DFT results

Crystal	Symmetry	System	Theory	Remark	Formation energy [eV atom⁻¹]
Sc4AsTeSeS	Imma	Imma order with 100% unlike pairs	SCAN	doubtful: it includes the strain energy of another functional's geometry	-1.7
RbNa$_{2}$Au$_{3}$BiP	R3m, no. 160	-	LDA	-	-0.3
La2Pd2O7	Fd-3m	-	r2SCAN+rVV10	-	-2.1
C$_{4}$H$_{9}$NO$_{4}$Se	Pc, no. 7	-	MACE-MPA-0+D3(BJ) (machine-learned potential)	-	-0.7
GaAl$_{3}$P$_{3}$Bi	R3m, no. 160	-	MACE-MPA-0 (machine-learned potential)	-	-0.3
ordered SnS$_{0.5}$Se$_{1.5}$	Pmn2$_{1}$, no. 31	-	SCAN+rVV10	doubtful: it includes the strain energy of another functional's geometry	-0.4
In$_{2}$Sc$_{3}$AlN$_{6}$	Pm, no. 6	-	LAK	-	-1.2
Sn2CdO2I2	C2/m	-	LDA	-	-1.2